First-principles data

According to PBEsol, α-CsCl (Pm-3m) has an a-axis length of 4.071 Å, a ρ of 4.143 g/cm3, a mean NN distance of 3.526 Å, a distance from chlorine to the closest atom in its first coordination shell of 3.526 Å and a longest Cl–neighbour distance in the first coordination sphere of 3.526 Å. When CsCl (Pm-3m) is measured, a = 4.121 Å (CsCl type, 298 K, X-ray diffraction) and the density is 3.97 g/cm³ (288 to 298 K).
According to PBEsol, α-sodium disulfide (+3% [11-20] uniaxial strain) has an electron effective mass m* of 0.35 m₀.